First-principles data

At the r2SCAN+U level, MgCdCo2F8 (Cmmm) shows a density of states effective mass for electrons of 0.54 m_e, a conduction band effective density of states Nc at 300 K of 1e+19 per cm³, a ΔE to next CB (same spin) of 0.31 eV, a m*_DOS,h of 28 m_e, a valence band effective density of states Nv at 300 K of 3.6e+21 per cm³ and a splitting between the top valence band and the next same-spin band of 0.00 eV.
At the r2SCAN+rVV10 level, SrGaBrCl2 (P21/m) shows a density of states effective mass for electrons of 2.1 m_e, a conduction band effective density of states Nc at 300 K of 7.9e+19 per cm³, an energy separation to the next conduction band of 0.45 eV, an effective mass of a hole (m*h) of 2.6 m_e, a m*_DOS,h of 3.3 m_e and a valence band effective density of states Nv at 300 K of 1.5e+20 per cm³.
According to r2SCAN+U, Mn3VO6 (Cmc21) has a density of states effective mass for electrons of 7.3 m_e, a conduction band effective density of states Nc at 300 K of 5e+20 per cm³, a ΔE to next CB (same spin) of 0.32 eV, an effective mass of a hole (m*h) of 3.9 m_e, a m*_DOS,h of 5.4 m_e and a valence band effective density of states Nv at 300 K of 3.1e+20 per cm³.
According to DFT-r2SCAN, aurous sulfide (Pn-3m) has a density of states effective mass for electrons of 0.50 m_e, a conduction band effective density of states Nc at 300 K of 8.8e+18 per cm³, an energy separation to the next conduction band of 0.00 eV, an effective mass of a hole (m*h) of 1.5 m_e, a m*_DOS,h of 3.9 m_e and a valence band effective density of states Nv at 300 K of 1.9e+20 per cm³.
At the DFT-r2SCAN level, Dy3CuSnS7 (P6_3) shows a density of states effective mass for electrons of 1.4 m_e, a conduction band effective density of states Nc at 300 K of 4.2e+19 per cm³, an energy separation to the next conduction band of 0.32 eV, an effective mass of a hole (m*h) of 1.3 m_e, a m*_DOS,h of 1.9 m_e and a valence band effective density of states Nv at 300 K of 6.6e+19 per cm³.
At the r2SCAN+rVV10 level, TlAlBr4 (P2/c) shows a density of states effective mass for electrons of 2.1 m_e, a conduction band effective density of states Nc at 300 K of 7.5e+19 per cm³, an energy separation to the next conduction band of 0.00 eV, an effective mass of a hole (m*h) of 3.6 m_e, a m*_DOS,h of 3.7 m_e and a valence band effective density of states Nv at 300 K of 1.8e+20 per cm³.
According to DFT-r2SCAN, CsSrHgF6 (Imma) has a density of states effective mass for electrons of 14 m_e, a conduction band effective density of states Nc at 300 K of 1.3e+21 per cm³, a ΔE to next CB (same spin) of 3.51 eV, an effective mass of a hole (m*h) of 13 m_e, a m*_DOS,h of 19 m_e and a valence band effective density of states Nv at 300 K of 2e+21 per cm³.
At the r2SCAN+U level, KMo2(P2O7)2 (P-1) shows a density of states effective mass for electrons of 7.5 m_e, a conduction band effective density of states Nc at 300 K of 5.1e+20 per cm³, a ΔE to next CB (same spin) of 1.14 eV, an effective mass of a hole (m*h) of 7.9 m_e, a m*_DOS,h of 6.8 m_e and a valence band effective density of states Nv at 300 K of 4.5e+20 per cm³.
According to DFT-r2SCAN, MgZnPtO4 (Imma) has a density of states effective mass for electrons of 0.49 m_e, a conduction band effective density of states Nc at 300 K of 8.6e+18 per cm³, an energy separation to the next conduction band of 0.95 eV, an effective mass of a hole (m*h) of 1.8 m_e, a m*_DOS,h of 1.8 m_e and a valence band effective density of states Nv at 300 K of 6e+19 per cm³.
According to DFT-r2SCAN, FrReO4 (I41/a) has a density of states effective mass for electrons of 2.8 m_e, a conduction band effective density of states Nc at 300 K of 1.2e+20 per cm³, an energy separation to the next conduction band of 0.01 eV, an effective mass of a hole (m*h) of 16 m_e, a m*_DOS,h of 30 m_e and a valence band effective density of states Nv at 300 K of 4.1e+21 per cm³.
At the DFT-r2SCAN level, Cm(HF)(BF4)2F (P2_1/m) shows a density of states effective mass for electrons of 46 m_e, a conduction band effective density of states Nc at 300 K of 7.8e+21 per cm³, a ΔE to next CB (same spin) of 0.01 eV, a m*_DOS,h of 42 m_e, a valence band effective density of states Nv at 300 K of 6.9e+21 per cm³ and a splitting between the top valence band and the next same-spin band of 0.02 eV.
At the DFT-r2SCAN level, WO3 (P4/nmm) shows a density of states effective mass for electrons of 1.5 m_e, a conduction band effective density of states Nc at 300 K of 4.4e+19 per cm³, an energy separation to the next conduction band of 0.97 eV, an effective mass of a hole (m*h) of 1.6 m_e, a m*_DOS,h of 4.7 m_e and a valence band effective density of states Nv at 300 K of 2.5e+20 per cm³.